Computed values

Crystal & Case & Method & Remark & Average Sr-O back-bond ICOHP before surface modification (bonds that stay intact, surface Sr that receives 1 added S) [eV] & Post-modification mean ICOHP of surviving back bonds to O at surface Sr bonded to 1 added S [eV] \\
\hline
initially bare tetragonal SrTiO3(001), TiO2-ended, after replacing 7.4 O per nm² by S & surface unit cell of 1.21 nm² & r2SCAN+rVV10 & a rebuilt layer, which a real surface needn't reach; from a provisional projection & -0.57 & -0.58 \\